Calculated properties

When the reaction H2(g) + Cl* → H* + HCl(g) (exchange with a surface group; the two bonds swap partners) at a surface Si atom on Si(110):Cl (1.25 nm² simulation cell) is calculated with r2SCAN+rVV10 (remark: includes the strain of a crowded layer), the TS distance between the H and Si atoms that become bonded is 1.66 Å, the TS distance between the H and Cl atoms that become bonded is 1.72 Å, the transition-state interatomic distance of the H–H bond broken in the reaction is 0.89 Å, the transition-state interatomic distance of the Si–Cl bond broken in the reaction is 2.43 Å and the lower-bound estimate of the transition structure's imaginary frequency is 621 1/cm.